Simulation summary

Crystal & Space group & Method & Result \\
\hline
KCuScSe$_3$ & P2$_1$/m & r²SCAN+rVV10 & plasma frequency 1.95 eV; rms Fermi velocity 2.78 ×10⁵ m/s; resistivity times mean free path 40.8 ×10⁻¹⁶ Ω m²; lowest plasma frequency 0.29 eV; highest plasma frequency 2.78 eV; resistivity times mean free path along best axis 20.9 ×10⁻¹⁶ Ω m² \\
YBi$_2$F$_{11}$ & Ibam & DFT (r2SCAN) & plasma frequency 0.76 eV; rms Fermi velocity 2.52 ×10⁵ m/s; resistivity times mean free path 221 ×10⁻¹⁶ Ω m²; lowest plasma frequency 0.19 eV; highest plasma frequency 1.22 eV; resistivity times mean free path along best axis 91.5 ×10⁻¹⁶ Ω m² \\
NbCo4Ir & F-43m & DFT (r2SCAN) & plasma frequency 2.97 eV; rms Fermi velocity 2.18 ×10⁵ m/s; resistivity times mean free path 15.0 ×10⁻¹⁶ Ω m²; spin polarisation of current 39 % \\
Ti$_2$NiP & P2$_1$/m & DFT (r2SCAN) & plasma frequency 2.79 eV; rms Fermi velocity 2.67 ×10⁵ m/s; resistivity times mean free path 18.6 ×10⁻¹⁶ Ω m²; lowest plasma frequency 1.80 eV; highest plasma frequency 3.91 eV; resistivity times mean free path along best axis 10.5 ×10⁻¹⁶ Ω m² \\
Sc$_4$Sn$_3$ & I$\bar{4}$3d & DFT (r2SCAN) & plasma frequency 0.70 eV; rms Fermi velocity 1.74 ×10⁵ m/s; resistivity times mean free path 223 ×10⁻¹⁶ Ω m² \\
ZrTaMo$_2$ & Imm2 & DFT (r2SCAN) & plasma frequency 5.53 eV; rms Fermi velocity 5.10 ×10⁵ m/s; resistivity times mean free path 9.03 ×10⁻¹⁶ Ω m²; lowest plasma frequency 4.52 eV; highest plasma frequency 6.52 eV; resistivity times mean free path along best axis 6.48 ×10⁻¹⁶ Ω m² \\
Pd$_3$Sn & Pmmn & DFT (r2SCAN) & plasma frequency 6.01 eV; rms Fermi velocity 7.86 ×10⁵ m/s; resistivity times mean free path 10.9 ×10⁻¹⁶ Ω m²; lowest plasma frequency 5.18 eV; highest plasma frequency 6.61 eV; resistivity times mean free path along best axis 9.02 ×10⁻¹⁶ Ω m² \\
MoIrGa & I4mm & DFT (r2SCAN) & plasma frequency 4.17 eV; rms Fermi velocity 3.73 ×10⁵ m/s; resistivity times mean free path 12.7 ×10⁻¹⁶ Ω m²; lowest plasma frequency 3.18 eV; highest plasma frequency 4.59 eV; resistivity times mean free path along best axis 10.3 ×10⁻¹⁶ Ω m² \\
Y$_3$ZnC$_3$ & Pmma & r²SCAN+rVV10 & plasma frequency 2.65 eV; rms Fermi velocity 4.22 ×10⁵ m/s; resistivity times mean free path 31.3 ×10⁻¹⁶ Ω m²; lowest plasma frequency 1.61 eV; highest plasma frequency 3.50 eV; resistivity times mean free path along best axis 18.6 ×10⁻¹⁶ Ω m² \\
Ca$_2$Al$_7$ & R$\bar{3}$m & DFT (r2SCAN) & plasma frequency 4.37 eV; rms Fermi velocity 6.13 ×10⁵ m/s; resistivity times mean free path 16.9 ×10⁻¹⁶ Ω m²; lowest plasma frequency 3.94 eV; highest plasma frequency 4.57 eV; resistivity times mean free path along best axis 15.8 ×10⁻¹⁶ Ω m² \\
TbAl & Pbcm & DFT (r2SCAN) & plasma frequency 2.16 eV; rms Fermi velocity 2.87 ×10⁵ m/s; resistivity times mean free path 33.2 ×10⁻¹⁶ Ω m²; lowest plasma frequency 1.51 eV; highest plasma frequency 2.76 eV; resistivity times mean free path along best axis 22.2 ×10⁻¹⁶ Ω m² \\
SrRu2Ge3 & Cmcm & DFT (r2SCAN) & plasma frequency 3.72 eV; rms Fermi velocity 4.79 ×10⁵ m/s; resistivity times mean free path 18.0 ×10⁻¹⁶ Ω m²; lowest plasma frequency 3.55 eV; highest plasma frequency 3.86 eV; resistivity times mean free path along best axis 16.2 ×10⁻¹⁶ Ω m² \\
PdPt$_4$Zn$_2$ & R$\bar{3}$m & DFT (r2SCAN) & plasma frequency 6.43 eV; rms Fermi velocity 6.51 ×10⁵ m/s; resistivity times mean free path 8.51 ×10⁻¹⁶ Ω m²; lowest plasma frequency 3.41 eV; highest plasma frequency 7.50 eV; resistivity times mean free path along best axis 6.26 ×10⁻¹⁶ Ω m² \\
Hf$_2$Ni$_9$Zn & P4/mmm & DFT (r2SCAN) & plasma frequency 2.61 eV; rms Fermi velocity 2.78 ×10⁵ m/s; resistivity times mean free path 24.5 ×10⁻¹⁶ Ω m²; lowest plasma frequency 2.23 eV; highest plasma frequency 2.78 eV; resistivity times mean free path along best axis 20.9 ×10⁻¹⁶ Ω m² \\
SrTiAsF & P4/nmm & DFT (r2SCAN) & plasma frequency 1.95 eV; rms Fermi velocity 3.81 ×10⁵ m/s; resistivity times mean free path 52.4 ×10⁻¹⁶ Ω m²; lowest plasma frequency 0.14 eV; highest plasma frequency 2.38 eV; resistivity times mean free path along best axis 35.0 ×10⁻¹⁶ Ω m² \\
Y$_2$NiGa$_2$ & C2/m & DFT (r2SCAN) & plasma frequency 2.91 eV; rms Fermi velocity 3.60 ×10⁵ m/s; resistivity times mean free path 22.7 ×10⁻¹⁶ Ω m²; lowest plasma frequency 1.67 eV; highest plasma frequency 3.97 eV; resistivity times mean free path along best axis 12.2 ×10⁻¹⁶ Ω m² \\
Mn$_4$Se$_2$S$_3$ & C2/m & DFT (r2SCAN) & plasma frequency 2.35 eV; rms Fermi velocity 3.69 ×10⁵ m/s; resistivity times mean free path 35.0 ×10⁻¹⁶ Ω m²; lowest plasma frequency 1.86 eV; highest plasma frequency 2.68 eV; resistivity times mean free path along best axis 28.5 ×10⁻¹⁶ Ω m² \\
CaMnN$_2$ & Pnma & DFT (r2SCAN) & plasma frequency 2.13 eV; rms Fermi velocity 2.82 ×10⁵ m/s; resistivity times mean free path 32.7 ×10⁻¹⁶ Ω m²; lowest plasma frequency 0.49 eV; highest plasma frequency 3.42 eV; resistivity times mean free path along best axis 14.0 ×10⁻¹⁶ Ω m² \\
ScGa2 & I41/amd & DFT (r2SCAN) & plasma frequency 3.63 eV; rms Fermi velocity 4.10 ×10⁵ m/s; resistivity times mean free path 17.0 ×10⁻¹⁶ Ω m²; lowest plasma frequency 2.79 eV; highest plasma frequency 3.99 eV; resistivity times mean free path along best axis 14.2 ×10⁻¹⁶ Ω m² \\
LaPt2Ga & Pnma & DFT (r2SCAN) & plasma frequency 2.95 eV; rms Fermi velocity 4.23 ×10⁵ m/s; resistivity times mean free path 25.7 ×10⁻¹⁶ Ω m²; lowest plasma frequency 2.44 eV; highest plasma frequency 3.51 eV; resistivity times mean free path along best axis 18.1 ×10⁻¹⁶ Ω m² \\
Au$_2$Zn$_8$Ga & C2/m & DFT (r2SCAN) & plasma frequency 7.65 eV; rms Fermi velocity 11.3 ×10⁵ m/s; resistivity times mean free path 9.93 ×10⁻¹⁶ Ω m²; lowest plasma frequency 6.41 eV; highest plasma frequency 8.25 eV; resistivity times mean free path along best axis 8.74 ×10⁻¹⁶ Ω m² \\
La$_2$ScAgO & P4/mmm & DFT (r2SCAN) & plasma frequency 3.55 eV; rms Fermi velocity 3.56 ×10⁵ m/s; resistivity times mean free path 15.3 ×10⁻¹⁶ Ω m²; lowest plasma frequency 3.00 eV; highest plasma frequency 3.79 eV; resistivity times mean free path along best axis 13.2 ×10⁻¹⁶ Ω m² \\
VMoIr$_6$ & P$\bar{6}$m2 & DFT (r2SCAN) & plasma frequency 4.96 eV; rms Fermi velocity 5.27 ×10⁵ m/s; resistivity times mean free path 11.4 ×10⁻¹⁶ Ω m²; lowest plasma frequency 4.87 eV; highest plasma frequency 5.12 eV; resistivity times mean free path along best axis 10.5 ×10⁻¹⁶ Ω m² \\
La$_2$FeCo$_3$Si$_4$ & P$\bar{4}$m2 & DFT (r2SCAN) & plasma frequency 2.12 eV; rms Fermi velocity 2.25 ×10⁵ m/s; resistivity times mean free path 27.7 ×10⁻¹⁶ Ω m²; lowest plasma frequency 2.03 eV; highest plasma frequency 2.29 eV; resistivity times mean free path along best axis 25.8 ×10⁻¹⁶ Ω m² \\
Ba$_2$Pd$_3$InGa$_4$ & P$\bar{4}$m2 & DFT (r2SCAN) & plasma frequency 3.86 eV; rms Fermi velocity 4.24 ×10⁵ m/s; resistivity times mean free path 15.3 ×10⁻¹⁶ Ω m²; lowest plasma frequency 2.54 eV; highest plasma frequency 4.37 eV; resistivity times mean free path along best axis 12.1 ×10⁻¹⁶ Ω m² \\
EuAuIn$_2$ & Cmcm & DFT (r2SCAN) & plasma frequency 3.54 eV; rms Fermi velocity 5.08 ×10⁵ m/s; resistivity times mean free path 22.2 ×10⁻¹⁶ Ω m²; lowest plasma frequency 3.21 eV; highest plasma frequency 4.08 eV; resistivity times mean free path along best axis 16.6 ×10⁻¹⁶ Ω m² \\
delta-Pd$_2$Al$_3$ & - & DFT (r2SCAN) & plasma frequency 5.88 eV; rms Fermi velocity 9.81 ×10⁵ m/s; resistivity times mean free path 14.7 ×10⁻¹⁶ Ω m²; lowest plasma frequency 4.99 eV; highest plasma frequency 6.28 eV; resistivity times mean free path along best axis 13.0 ×10⁻¹⁶ Ω m² \\
HfZr$_{14}$Nb & Amm2 & DFT (r2SCAN) & plasma frequency 3.69 eV; rms Fermi velocity 3.50 ×10⁵ m/s; resistivity times mean free path 14.4 ×10⁻¹⁶ Ω m²; lowest plasma frequency 3.46 eV; highest plasma frequency 3.80 eV; resistivity times mean free path along best axis 13.9 ×10⁻¹⁶ Ω m² \\
Ra2Eu(BO3)2 & C2/m & DFT (r2SCAN) & plasma frequency 0.34 eV; rms Fermi velocity 1.50 ×10⁵ m/s; lowest plasma frequency 0.30 eV; highest plasma frequency 0.38 eV; spin polarisation of current 96 % \\
MgZr$_4$Rh & P4/mmm & DFT (r2SCAN) & plasma frequency 3.50 eV; rms Fermi velocity 3.82 ×10⁵ m/s; resistivity times mean free path 17.0 ×10⁻¹⁶ Ω m²; lowest plasma frequency 2.30 eV; highest plasma frequency 3.97 eV; resistivity times mean free path along best axis 13.0 ×10⁻¹⁶ Ω m² \\
MgTi5Mn4 & P4/mmm & DFT (r2SCAN) & plasma frequency 2.89 eV; rms Fermi velocity 2.88 ×10⁵ m/s; resistivity times mean free path 19.1 ×10⁻¹⁶ Ω m²; lowest plasma frequency 1.92 eV; highest plasma frequency 3.27 eV; resistivity times mean free path along best axis 14.9 ×10⁻¹⁶ Ω m² \\
MgCoB & P4/nmm & DFT (r2SCAN) & plasma frequency 3.99 eV; rms Fermi velocity 5.79 ×10⁵ m/s; resistivity times mean free path 19.4 ×10⁻¹⁶ Ω m²; lowest plasma frequency 3.00 eV; highest plasma frequency 4.41 eV; resistivity times mean free path along best axis 17.0 ×10⁻¹⁶ Ω m² \\